{"formula": "SnCdRb₂Br₆", "sg": "R3̄, No. 148", "xc": "r²SCAN+rVV10 shifted to the HSE06 gap", "calculated onset above band gap [eV]": 0.66, "onset of direct absorption at 10 per μm [eV]": 2.96, "direct absorption at 589 nm [per μm]": 0.00, "efficiency of an ideal solar cell 0.5 μm thick by direct absorption [%]": 4.0}
{"formula": "NpMgSr₂S₅", "sg": "Cmc2₁, No. 36", "xc": "r²SCAN shifted to the HSE06 gap", "calculated onset above band gap [eV]": 0.13, "onset of direct absorption at 10 per μm [eV]": 3.34, "direct absorption at 589 nm [per μm]": 0.00, "efficiency of an ideal solar cell 0.5 μm thick by direct absorption [%]": 8.9}
{"formula": "TeBr₂ (tellurium(II) bromide)", "sg": "P1, No. 1", "xc": "r²SCAN shifted to the HSE06 gap with spin–orbit coupling", "calculated onset above band gap [eV]": 0.03, "onset of direct absorption at 10 per μm [eV]": 1.86, "direct absorption at 589 nm [per μm]": 21, "efficiency of an ideal solar cell 0.5 μm thick by direct absorption [%]": 29.5}
{"formula": "BiLaLiH", "sg": "P4/nmm, No. 129", "xc": "r²SCAN shifted to the HSE06 gap with spin–orbit coupling", "calculated onset above band gap [eV]": 0.48, "onset of direct absorption at 10 per μm [eV]": 1.08, "direct absorption at 589 nm [per μm]": 41, "efficiency of an ideal solar cell 0.5 μm thick by direct absorption [%]": 0.8}
{"formula": "BiSrNaSe₃", "sg": "P2₁/m, No. 11", "xc": "r²SCAN shifted to the HSE06 gap with spin–orbit coupling", "calculated onset above band gap [eV]": 0.16, "onset of direct absorption at 10 per μm [eV]": 2.13, "direct absorption at 589 nm [per μm]": 9.0, "efficiency of an ideal solar cell 0.5 μm thick by direct absorption [%]": 23.9}
{"formula": "Sc₂YTl₃Te₆", "sg": "C2/m, No. 12", "xc": "r²SCAN+rVV10 shifted to the HSE06 gap", "calculated onset above band gap [eV]": 1.10, "onset of direct absorption at 10 per μm [eV]": 2.31, "direct absorption at 589 nm [per μm]": 2.1, "efficiency of an ideal solar cell 0.5 μm thick by direct absorption [%]": 8.1}
{"formula": "RhMgF₆", "sg": "P312, No. 149", "xc": "r²SCAN shifted to the HSE06 gap", "calculated onset above band gap [eV]": 0.05, "onset of direct absorption at 10 per μm [eV]": 3.31, "direct absorption at 589 nm [per μm]": 0.00, "efficiency of an ideal solar cell 0.5 μm thick by direct absorption [%]": 9.5}
{"formula": "Bi₂Ge₃Te₆", "sg": "R3̄m, No. 166", "xc": "r²SCAN+rVV10 shifted to the HSE06 gap", "calculated onset above band gap [eV]": 0.04, "onset of direct absorption at 10 per μm [eV]": 1.32, "direct absorption at 589 nm [per μm]": 140, "efficiency of an ideal solar cell 0.5 μm thick by direct absorption [%]": 29.5}
{"formula": "SrThN2", "sg": "R-3m", "xc": "r²SCAN shifted to the HSE06 gap with spin–orbit coupling", "calculated onset above band gap [eV]": 0.06, "onset of direct absorption at 10 per μm [eV]": 2.64, "direct absorption at 589 nm [per μm]": 3.7, "efficiency of an ideal solar cell 0.5 μm thick by direct absorption [%]": 27.1}
{"formula": "Cr₂AlBaO₈", "sg": "P1, No. 1", "xc": "r²SCAN+U shifted to the HSE06 gap", "calculated onset above band gap [eV]": 0.02, "onset of direct absorption at 10 per μm [eV]": 1.58, "direct absorption at 589 nm [per μm]": 1.9, "efficiency of an ideal solar cell 0.5 μm thick by direct absorption [%]": 20.0}
{"formula": "ZrCoRbS₃", "sg": "P2₁/m, No. 11", "xc": "r²SCAN shifted to the HSE06 gap", "calculated onset above band gap [eV]": 0.12, "onset of direct absorption at 10 per μm [eV]": 1.84, "direct absorption at 589 nm [per μm]": 5.8, "efficiency of an ideal solar cell 0.5 μm thick by direct absorption [%]": 28.3}
{"formula": "Cs4Y3UTe8", "sg": "R-3m", "xc": "r²SCAN+rVV10 shifted to the HSE06 gap", "calculated onset above band gap [eV]": 0.03, "onset of direct absorption at 10 per μm [eV]": 3.43, "direct absorption at 589 nm [per μm]": 2.0, "efficiency of an ideal solar cell 0.5 μm thick by direct absorption [%]": 27.5}
{"formula": "SnAg₂SrS₄", "sg": "I222, No. 23", "xc": "r²SCAN shifted to the HSE06 gap", "calculated onset above band gap [eV]": 1.41, "onset of direct absorption at 10 per μm [eV]": 2.98, "direct absorption at 589 nm [per μm]": 0.17, "efficiency of an ideal solar cell 0.5 μm thick by direct absorption [%]": 5.8}
{"formula": "InHgSeBr", "sg": "P3m1, No. 156", "xc": "r²SCAN+rVV10 shifted to the HSE06 gap", "calculated onset above band gap [eV]": 0.08, "onset of direct absorption at 10 per μm [eV]": 3.09, "direct absorption at 589 nm [per μm]": 2.1, "efficiency of an ideal solar cell 0.5 μm thick by direct absorption [%]": 23.6}
{"formula": "UP₄S₁₂", "sg": "I4₁/a, No. 88", "xc": "r²SCAN+rVV10 shifted to the HSE06 gap", "calculated onset above band gap [eV]": 0.02, "onset of direct absorption at 10 per μm [eV]": 4.26, "direct absorption at 589 nm [per μm]": 0.00, "efficiency of an ideal solar cell 0.5 μm thick by direct absorption [%]": 4.9}
{"formula": "CdGeAsP", "sg": "I2₁2₁2₁, No. 24", "xc": "r²SCAN shifted to the HSE06 gap", "calculated onset above band gap [eV]": 0.19, "onset of direct absorption at 10 per μm [eV]": 2.17, "direct absorption at 589 nm [per μm]": 8.0, "efficiency of an ideal solar cell 0.5 μm thick by direct absorption [%]": 27.5}
{"formula": "Cu₂CaO₃", "sg": "Cmmm, No. 65", "xc": "r²SCAN shifted to the HSE06 gap", "calculated onset above band gap [eV]": 0.57, "onset of direct absorption at 10 per μm [eV]": 3.57, "direct absorption at 589 nm [per μm]": 0.00, "efficiency of an ideal solar cell 0.5 μm thick by direct absorption [%]": 0.8}
{"formula": "TcI₄ (technetium(IV) iodide)", "sg": "P2/c, No. 13", "xc": "r²SCAN+rVV10 shifted to the HSE06 gap", "calculated onset above band gap [eV]": 0.04, "onset of direct absorption at 10 per μm [eV]": 1.75, "direct absorption at 589 nm [per μm]": 34, "efficiency of an ideal solar cell 0.5 μm thick by direct absorption [%]": 31.1}
{"formula": "C₁₃H₁₃N₃O₅", "sg": "P1̄, No. 2", "xc": "r²SCAN+rVV10 shifted to the HSE06 gap", "calculated onset above band gap [eV]": 0.04, "onset of direct absorption at 10 per μm [eV]": 2.18, "direct absorption at 589 nm [per μm]": 1.7, "efficiency of an ideal solar cell 0.5 μm thick by direct absorption [%]": 20.5}
{"formula": "Ti₄BiS₈", "sg": "C2, No. 5", "xc": "r²SCAN shifted to the HSE06 gap", "calculated onset above band gap [eV]": 0.10, "onset of direct absorption at 10 per μm [eV]": 1.33, "direct absorption at 589 nm [per μm]": 31, "efficiency of an ideal solar cell 0.5 μm thick by direct absorption [%]": 28.2}
{"formula": "Sb₂O₅ (antimonic oxide)", "sg": "Cmmm, No. 65", "xc": "r²SCAN shifted to the HSE06 gap", "calculated onset above band gap [eV]": 0.88, "onset of direct absorption at 10 per μm [eV]": 4.45, "direct absorption at 589 nm [per μm]": 0.51, "efficiency of an ideal solar cell 0.5 μm thick by direct absorption [%]": 9.9}
{"formula": "PuCuFrSe₃", "sg": "Cmcm, No. 63", "xc": "r²SCAN+rVV10 shifted to the HSE06 gap", "calculated onset above band gap [eV]": 0.32, "onset of direct absorption at 10 per μm [eV]": 1.52, "direct absorption at 589 nm [per μm]": 26, "efficiency of an ideal solar cell 0.5 μm thick by direct absorption [%]": 22.6}
{"formula": "Tl2MnBr4Cl2", "sg": "I4/mmm", "xc": "r²SCAN+U+rVV10 shifted to the HSE06 gap", "calculated onset above band gap [eV]": 0.33, "onset of direct absorption at 10 per μm [eV]": 1.89, "direct absorption at 589 nm [per μm]": 28, "efficiency of an ideal solar cell 0.5 μm thick by direct absorption [%]": 23.6}
{"formula": "HgCuNa₂F₈", "sg": "P1̄, No. 2", "xc": "r²SCAN shifted to the HSE06 gap", "calculated onset above band gap [eV]": 0.47, "onset of direct absorption at 10 per μm [eV]": 2.75, "direct absorption at 589 nm [per μm]": 0.00, "efficiency of an ideal solar cell 0.5 μm thick by direct absorption [%]": 2.8}
{"formula": "Fe2I5Br", "sg": "P1", "xc": "r²SCAN+U+rVV10 shifted to the HSE06 gap", "calculated onset above band gap [eV]": 0.21, "onset of direct absorption at 10 per μm [eV]": 2.24, "direct absorption at 589 nm [per μm]": 0.93, "efficiency of an ideal solar cell 0.5 μm thick by direct absorption [%]": 18.4}
{"formula": "CuGd₄LiO₈", "sg": "Cmmm, No. 65", "xc": "r²SCAN shifted to the HSE06 gap", "calculated onset above band gap [eV]": 0.77, "onset of direct absorption at 10 per μm [eV]": 3.00, "direct absorption at 589 nm [per μm]": 0.00, "efficiency of an ideal solar cell 0.5 μm thick by direct absorption [%]": 7.7}
{"formula": "Ca2AgBiSe4", "sg": "P2/m", "xc": "r²SCAN shifted to the HSE06 gap with spin–orbit coupling", "calculated onset above band gap [eV]": 0.17, "onset of direct absorption at 10 per μm [eV]": 2.27, "direct absorption at 589 nm [per μm]": 6.6, "efficiency of an ideal solar cell 0.5 μm thick by direct absorption [%]": 27.0}
{"formula": "C₄H₃CuI₂N₂", "sg": "P2₁2₁2₁, No. 19", "xc": "r²SCAN+rVV10 shifted to the HSE06 gap", "calculated onset above band gap [eV]": 0.39, "onset of direct absorption at 10 per μm [eV]": 3.43, "direct absorption at 589 nm [per μm]": 0.00, "efficiency of an ideal solar cell 0.5 μm thick by direct absorption [%]": 10.2}
{"formula": "HfCa₄N₄", "sg": "P1̄, No. 2", "xc": "r²SCAN shifted to the HSE06 gap", "calculated onset above band gap [eV]": 0.66, "onset of direct absorption at 10 per μm [eV]": 3.35, "direct absorption at 589 nm [per μm]": 0.00, "efficiency of an ideal solar cell 0.5 μm thick by direct absorption [%]": 7.9}
{"formula": "ZnSr₂SbP", "sg": "P2₁/m, No. 11", "xc": "r²SCAN+rVV10 shifted to the HSE06 gap", "calculated onset above band gap [eV]": 0.77, "onset of direct absorption at 10 per μm [eV]": 2.09, "direct absorption at 589 nm [per μm]": 11, "efficiency of an ideal solar cell 0.5 μm thick by direct absorption [%]": 14.3}
{"formula": "AgSe", "sg": "P1̄, No. 2", "xc": "r²SCAN shifted to the HSE06 gap", "calculated onset above band gap [eV]": 0.22, "onset of direct absorption at 10 per μm [eV]": 1.33, "direct absorption at 589 nm [per μm]": 18, "efficiency of an ideal solar cell 0.5 μm thick by direct absorption [%]": 17.0}
{"formula": "Tl2HgPuS4", "sg": "P2/m", "xc": "r²SCAN+rVV10 shifted to the HSE06 gap", "calculated onset above band gap [eV]": 0.15, "onset of direct absorption at 10 per μm [eV]": 1.59, "direct absorption at 589 nm [per μm]": 10, "efficiency of an ideal solar cell 0.5 μm thick by direct absorption [%]": 22.8}